* Pd6FeHf (#123), (001)-plane biaxial strain: -0.8%: PBEsol E_strained − E_unstrained 1.483 meV atom⁻¹, mean in-plane normal stress in the tension-positive convention -2.060 GPa
* ZnSc2Sb4 (#115), (001)-plane biaxial strain: -0.8%: r2SCAN out-of-plane strain normal to (001) 1.075 %
* La (Im-3m): vdW-DF2 density of states N(E) averaged over approximately E_F ± 0.2 eV 3.224 states/eV per atom, average electron speed at the Fermi level 2.498 10⁵ m/s
* Nb2CdO6 (#12), (001)-plane biaxial strain: -2.4%: r2SCAN unit-cell parameter a 9.755 Å, lattice constant b 3.696 Å, lattice parameter c 7.163 Å, crystal density 5.553 g/cm³, average nearest-neighbor distance ⟨d_NN⟩ 1.899 Å, shortest Cd–neighbor distance in the first coordination shell 2.265 Å; vs lab value: unstrained Nb2CdO6 (Pbcn): density = 5.93 g/cm³ (single crystal, 290 K)
* InNbHfC (#164): PBEsol lowest q = 0 optical phonon frequency ν_opt (minus sign if imaginary) 58.48 cm⁻¹
* GaMnCo2 (#123), initial structure: P4/mmm, variant 1: LDA density of states N(E) averaged over approximately E_F ± 0.2 eV 0.689 states/eV per atom, average electron speed at the Fermi level 2.353 10⁵ m/s, near-E_F spin polarization 80.68 %, maximum site-projected spin moment 2.433 Bohr magnetons; vs lab value: GaMnCo2 (L21, Fm-3m): ordered moment = 3 μB (for Mn)
* RaO (#225): PET-MAD-S 1.6 (machine-learned potential) G_Hill 22.28 GPa, E_VRH 59.19 GPa, single-crystal elastic constant C11 90.87 GPa, single-crystal elastic constant C12 40.80 GPa, single-crystal elastic constant C44 20.61 GPa, polycrystalline Poisson's ratio ν (Hill average) 0.328
* C4H12Br4FeN (F-43m): HSE06+D3 calculated VBM–CBM gap 3.2 eV
* MgCrF5 (C2/c): r2SCAN total magnetic moment per atom 0.4 μB per atom
* CuTaB (#63), at 8 GPa: PET-OMat-S (machine-learned potential) volume 11 A^3/atom
* Ti2PtAl3 (P63/mmc): SCAN total magnetic moment per atom 0.4 μB per atom
* Fe2CuSe4 (#12): HSE06 volume 19 A^3/atom
* Al3AuY4 (#25): BEEF-vdW heat of formation -0.5 eV atom⁻¹
* Li3AcSb2 (P-3m1): SevenNet-l3i5 (machine-learned potential) heat of formation -0.8 eV atom⁻¹
* FeAgCo4 (#25): PBEsol lowest q = 0 optical phonon frequency ν_opt (minus sign if imaginary) 82.15 cm⁻¹
* Sc5Sb4Te (#71): PBEsol heat of formation -1.0 eV atom⁻¹
* CuPtZr4 (#97), +2% biaxial strain in (100), no Poisson relaxation: EAM (force field) E_strained − E_unstrained 11.32 meV atom⁻¹, mean in-plane normal stress in the tension-positive convention 4.396 GPa
* m-ZrO2, under +4.5% shear between [100] and [010]: PBEsol (remark: doubtful) average electron effective mass 1.46 m0
* WTaS4 (#187): r2SCAN+D3(BJ) density of states N(E) averaged over approximately E_F ± 0.2 eV 0.388 states/eV per atom
* ZnCaSiGeN4 (#82), (001)-plane biaxial strain: +1%: PBEsol volume 12 A^3/atom
* Sn3Ag2Ni (#156): optPBE-vdW heat of formation 0.1 eV atom⁻¹
* PtRhCo8 (P4/m), +3% biaxial strain in the (001) plane: r2SCAN volume 12 A^3/atom
* LuSeO3F (#2), (001)-plane biaxial strain: -1.5%: PET-OMat-S (machine-learned potential) (remark: doubtful) E_strained − E_unstrained 4.084 meV atom⁻¹, mean in-plane normal stress in the tension-positive convention -2.411 GPa
* Zr8Sc (#191): LDA calculated VBM–CBM gap 0.0 eV